DFT results

According to r2SCAN ΔSCF on r2SCAN+rVV10 geometries, a surface N atom (bonded to 5 Ti, and to W of the adsorbate; 0.1 Å below the adsorbate-free surface's top heavy atom) beside the adsorbed product of the step WF5* → WF4* + F* (earlier: WF6 dissociates at its bond to F) on bare (100) face of TiN (0.86 nm⁻² coverage) (remark: its lab check passed, but had no case like this; the product may have lower forms) has a N 1s binding energy (referenced to the Fermi level, calibrated to one measured line) of 397.58 eV, a N 1s chemical shift referenced to the substrate's own N 1s line of 0.36 eV, an initial-state component of the N 1s binding energy shift with respect to the substrate line of 0.36 eV and a final-state term of ΔE_B(N 1s) relative to the substrate peak of 0.00 eV.

According to r2SCAN ΔSCF on r2SCAN+rVV10 geometries, a surface N atom (bonded to 2 Si, and to Zr of the adsorbate; 0.3 Å below the adsorbate-free surface's top heavy atom; one of 3 alike) beside intact adsorbed ZrCp(NMe2)3 on bare β-Si3N4(0001) (coverage 0.67 per nm²) (remark: its lab check passed, but had no case like this; the surface is metastable, as it has a lower form; partly dissociated, with a bond stretched by over 18%) has a N 1s binding energy (referenced to the vacuum level of the adsorbate-free surface, calibrated to one measured line) of 401.96 eV, a N 1s chemical shift referenced to the substrate's own N 1s line of -0.68 eV, an initial-state component of the N 1s binding energy shift with respect to the substrate line of -0.31 eV and a final-state term of ΔE_B(N 1s) relative to the substrate peak of -0.37 eV.